DFT results

According to TM, orthorhombic Co₂PtNi₃ (Amm2, orthorhombic) has a density of states N(E) averaged over approximately E_F ± 0.4 eV of 1.153 states/eV per atom, a spin polarization near E_F of -68.82 % and a highest spin magnetic moment among all atomic sites of 1.859 μB.
At the v2-sregTM level, orthorhombic Hf₂Ti₂In (Pmmm, orthorhombic) ((1+1) SL) shows a density of states N(E) averaged over approximately E_F ± 0.4 eV of 1.180 states/eV per atom.
According to PET-MAD-S 1.6 (machine-learned potential), orthorhombic TiWRu₆Al₄ (Pmmm, orthorhombic) ((1+1) SL) has a volume per atom of 13.8 Å³ per atom.
According to PBEsol, WC-type zirconium monotelluride has a density of states N(E) averaged over approximately E_F ± 0.4 eV of 0.259 states/eV per atom.
At the HSE06+D3(BJ) level, NbMoSe4 (R3m) (1 + 1 superlattice) shows a density of states N(E) averaged over approximately E_F ± 0.4 eV of 0.315 states/eV per atom.
According to MS1, YErPd2As2P2 (P4mm) (1 + 1 superlattice) (remark: doubtful: it includes the strain energy of another functional's geometry) has an enthalpy of formation of -0.98 eV/atom.
According to r²SCAN, monoclinic Y₂Hf₄C₃N₃ (P2/c, monoclinic) ((2+2) SL) has a volume per atom of 13.0 Å³ per atom.
At the HSE06 level, orthorhombic HfTiCo₂B₆ (Amm2, orthorhombic) ((1+1) SL) shows a density of states N(E) averaged over approximately E_F ± 0.4 eV of 0.126 states/eV per atom.
At the r²SCAN0 level, PbMgSeTe (P63mc) shows a calculated VBM–CBM gap of 2.52 eV.
At the r²SCAN level, tetragonal Zr₈NiPtAlGa (P4, tetragonal) ((2+2) SL) shows a volume per atom of 20.0 Å³ per atom.
According to PET-MAD-S 1.6 (machine-learned potential), trigonal Ba₂AlGaSn₂H₂ (P3m1, trigonal) ((2+2) SL) has an enthalpy of formation of -0.62 eV/atom.
According to SCAN, tetragonal Zr₂Nb₂AlGa (P4mm, tetragonal) ((1+1) SL) has a volume per atom of 19.0 Å³ per atom.
At the HSE06 level, a sheet of Mn₂Ga₂Se₅ (parallel-stacked bilayer, Se on top of Se) (remark: doubtful) shows a calculated VBM–CBM gap of 0.51 eV.
According to r²SCAN, tetragonal TaNbCo (P4/mbm, tetragonal) ((1+1) SL) has a density of states N(E) averaged over approximately E_F ± 0.4 eV of 0.894 states/eV per atom.
According to PBEsol, tetragonal ErVS₄ (I4₁/amd, tetragonal) has a crystal density of 4.168 g/cm3, a ⟨d_NN⟩ of 2.229 angstrom, a lattice parameter a of 8.827 angstrom, a unit cell dimension c of 7.087 angstrom and a V–neighbour distance averaged over the 4 closest atoms of 2.121 angstrom.
According to MACE-MPA-0 (machine-learned potential), hexagonal YLuTa₂N₄ (P6̄m2, hexagonal) ((2+2) SL) has a G_VRH of 174.3 GPa, an E_Hill of 436.3 GPa, a Poisson's ratio (Hill) of 0.252, a polycrystalline longitudinal sound velocity of 6.601 km/s, a polycrystalline shear wave velocity of 3.804 km/s and an elastic Debye temperature θ_D of 553.2 K.
According to r²SCAN+D3(BJ)-ATM, orthorhombic Ta₄VW (Pmmm, orthorhombic) ((2+2) SL) has a density of states N(E) averaged over approximately E_F ± 0.4 eV of 1.172 states/eV per atom.
According to LDA, monoclinic SnBiSe₃ (P2₁/m, monoclinic) has a density of states N(E) averaged over approximately E_F ± 0.4 eV of 0.406 states/eV per atom.
According to r²SCAN, γ-molybdenum monocarbide has a lattice parameter a of 2.914 angstrom, a unit cell dimension c of 2.821 angstrom, a crystal density of 8.639 g/cm3, a ⟨d_NN⟩ of 2.196 angstrom and a Mo–neighbour distance averaged over the 6 closest atoms of 2.196 angstrom. As measured, it has a = 2.9 Å (γ, hexagonal) and a density of 8.65 g/cm³ (γ, hexagonal).
According to PET-MAD-S 1.6 (machine-learned potential), tetragonal MgGeSbAs (P4̄, tetragonal) ((2+2) SL) has a bulk modulus B_0 of 48 GPa.
At the PBEsol level, HgGeSb2 (I-42d) shows a volume per atom of 31.1 Å³ per atom.
According to PBEsol, wurtzite magnesium monoxide (P6₃mc, hexagonal) has a bulk modulus B_0 of 112 GPa. Measurements on MgO (periclase, Fm-3m) find a bulk modulus of 163 GPa (adiabatic).
According to r²SCAN, monoclinic TaNbGaC (Pc, monoclinic) ((2+2) SL) has a crystal density of 10.32 g/cm3, a ⟨d_NN⟩ of 2.333 angstrom, a lattice parameter a of 7.085 angstrom, a lattice parameter b of 6.207 angstrom, a unit cell dimension c of 5.379 angstrom and a β angle of the conventional unit cell of 104.7 deg.
According to PBEsol, LaZr2Pd2 (I4/mmm) has a density of states N(E) averaged over approximately E_F ± 0.4 eV of 0.879 states/eV per atom.
According to TM, monoclinic HfTiW₄N₂ (P2₁/m, monoclinic) ((2+2) SL) (remark: doubtful: it includes the strain energy of another functional's geometry) has an enthalpy of formation of -0.81 eV/atom.
According to PBEsol, tetragonal HfTiGe (P4/nbm, tetragonal) ((2+2) SL) (remark: doubtful: the average over energy may be far from the value at the Fermi level itself, and can even change the other way) has a density of states N(E) averaged over approximately E_F ± 0.4 eV of 0.554 states/eV per atom.
According to r²SCAN+rVV10, a sheet of Te₂As₂S (bilayer, one layer rotated by 180°, Te directly above S) has an ionization potential of 4.91 eV.
According to EAM (force field), orthorhombic CoNiCu₂ (Imm2, orthorhombic) has a G_VRH of 63.24 GPa, an E_Hill of 163.7 GPa, a Poisson's ratio (Hill) of 0.294, a polycrystalline longitudinal sound velocity of 4.957 km/s, a polycrystalline shear wave velocity of 2.675 km/s and an elastic Debye temperature θ_D of 393.9 K.
According to HSE06, tetragonal IrRh₂Ga₃ (P4/mmm, tetragonal) has an enthalpy of formation of -0.81 eV/atom.
At the MS-PBEl level, orthorhombic ScNiGa (Imma, orthorhombic) shows a calculated VBM–CBM gap of 0.00 eV.
According to OFR2, orthorhombic Sc₈FeRuCo₂ (P2₁2₁2, orthorhombic) ((2+2) SL) (remark: doubtful: it includes the strain energy of another functional's geometry) has an enthalpy of formation of -0.23 eV/atom.
At the r²SCAN level, rhombohedral ordered InTe₀.₅Se₀.₅ (R3m, rhombohedral) shows a crystal density of 6.379 g/cm3, a ⟨d_NN⟩ of 2.966 angstrom, a lattice parameter a of 4.189 angstrom, a unit cell dimension c of 22.41 angstrom and an In–neighbour distance averaged over the 6 closest atoms of 3.062 angstrom.